Formula; Space group; Functional; Result
ordered Ba₀.₂Sr₀.₈NbO₃; P4/mmm; r2SCAN; "mean Bader basin volume V_Bader of Ba 21.2 Å3; mean Bader basin volume V_Bader of Sr 16.6 Å3; mean Bader basin volume V_Bader of Nb 9.8 Å3; mean Bader basin volume V_Bader of O 13.0 Å3"
YbNi4Au; F-43m; r2SCAN; "mean Bader basin volume V_Bader of Yb 13.1 Å3; mean Bader basin volume V_Bader of Ni 12.2 Å3; mean Bader basin volume V_Bader of Au 19.7 Å3"
In₃TlNa₂I₆; C2/m; r²SCAN+rVV10; "mean Bader basin volume V_Bader of Na 10.5 Å3; mean Bader basin volume V_Bader of Tl 33.0 Å3; mean Bader basin volume V_Bader of In 32.5 Å3; mean Bader basin volume V_Bader of I 51.9 Å3"
half-Heusler SnAuMg; F-43m; r2SCAN; "mean Bader basin volume V_Bader of Mg 6.6 Å3; mean Bader basin volume V_Bader of Au 32.8 Å3; mean Bader basin volume V_Bader of Sn 27.4 Å3"
PdNiBaGe₂; I-4m2; r2SCAN; "mean Bader basin volume V_Bader of Ba 26.5 Å3; mean Bader basin volume V_Bader of Ni 15.8 Å3; mean Bader basin volume V_Bader of Pd 20.6 Å3; mean Bader basin volume V_Bader of Ge 22.1 Å3"
Cu₂HfScGe₂; P3m1; r2SCAN; "mean Bader basin volume V_Bader of Sc 11.0 Å3; mean Bader basin volume V_Bader of Hf 14.6 Å3; mean Bader basin volume V_Bader of Cu 14.8 Å3; mean Bader basin volume V_Bader of Ge 20.6 Å3"
RbBaAsI6; P312; r²SCAN+rVV10; "mean Bader basin volume V_Bader of Rb 30.9 Å3; mean Bader basin volume V_Bader of Ba 30.0 Å3; mean Bader basin volume V_Bader of As 18.5 Å3; mean Bader basin volume V_Bader of I 55.0 Å3"
Gd₂NaF₇; R-3m; r2SCAN; "mean Bader basin volume V_Bader of Na 8.8 Å3; mean Bader basin volume V_Bader of Gd 14.0 Å3; mean Bader basin volume V_Bader of F 15.6 Å3"
C₂H₈Co₂O₈P₂; P2₁/c; r²SCAN+rVV10; "mean Bader basin volume V_Bader of Co 9.3 Å3; mean Bader basin volume V_Bader of H 4.4 Å3; mean Bader basin volume V_Bader of C 10.5 Å3; mean Bader basin volume V_Bader of P 3.4 Å3; mean Bader basin volume V_Bader of O 14.6 Å3"
C₄H₈I₂N₄Zn; P2₁/c; r²SCAN+rVV10; "mean Bader basin volume V_Bader of Zn 13.1 Å3; mean Bader basin volume V_Bader of C 8.6 Å3; mean Bader basin volume V_Bader of N 12.9 Å3; mean Bader basin volume V_Bader of H 6.1 Å3; mean Bader basin volume V_Bader of I 54.0 Å3"
ordered Sr₀.₅Ca₀.₅Au₂; P6/mmm; r2SCAN; "mean Bader basin volume V_Bader of Sr 19.3 Å3; mean Bader basin volume V_Bader of Ca 13.5 Å3; mean Bader basin volume V_Bader of Au 27.8 Å3"
CrUC₂; Pnma; r2SCAN; "mean Bader basin volume V_Bader of U 15.8 Å3; mean Bader basin volume V_Bader of Cr 9.0 Å3; mean Bader basin volume V_Bader of C 11.0 Å3"
MgMn4Cr2O12; C2; r²SCAN+U+rVV10; "mean Bader basin volume V_Bader of Mg 5.2 Å3; mean Bader basin volume V_Bader of Mn 6.8 Å3; mean Bader basin volume V_Bader of Cr 7.6 Å3; mean Bader basin volume V_Bader of O 13.0 Å3"
EuCu4Al8; I4/mmm; r2SCAN; "mean Bader basin volume V_Bader of Eu 18.3 Å3; mean Bader basin volume V_Bader of Cu 18.2 Å3; mean Bader basin volume V_Bader of Al 13.3 Å3"
Ag₂NiB₂O₆; C2/m; r²SCAN+U; "mean Bader basin volume V_Bader of Ag 16.1 Å3; mean Bader basin volume V_Bader of Ni 8.3 Å3; mean Bader basin volume V_Bader of B 1.5 Å3; mean Bader basin volume V_Bader of O 12.3 Å3"
C10H11N3O2; P-1; r²SCAN+rVV10; "mean Bader basin volume V_Bader of C 10.3 Å3; mean Bader basin volume V_Bader of H 6.2 Å3; mean Bader basin volume V_Bader of O 14.7 Å3; mean Bader basin volume V_Bader of N 11.1 Å3"